1. trigonal InAgAu2Sb [P3m1], (11-20)-oriented surface, slab thickness = 4.3 Å: DFT-HSE06 (remark: doubtful) work function 4.41 eV